Q: What does DFT-PBEsol give for La2AgPb intermetallic (Fm-3m)?
A: The ΔEf is -0.4 eV per atom.

Task: estimate the PET-MAD-S 1.6+D3(BJ) (machine-learned potential) result for Ca2Al2S5 (calcium aluminum sulfide) (P-3m1) (using the Ca2Al2Se5 cell parameters).
Answer: VRH shear modulus G 13.56 GPa, VRH-averaged elastic modulus E 33.02 GPa, C11 68.80 GPa, C12 15.81 GPa, C13 0.67 GPa and C33 27.23 GPa

Task: estimate the SCAN result for YGaN2 (yttrium gallium nitride) (P3m1).
Answer: electron effective mass m* 0.22 m_0

Task: estimate the DFT-PBEsol result for K3LuH2F4 (C2/m).
Answer: ΔEf -2.3 eV per atom